Computed values

| compound | symmetry | method | computed smallest direct gap [eV] |
|---|---|---|---|
| InAl2N3 | Imm2, orthorhombic | SOGGA11-X | 4.953 |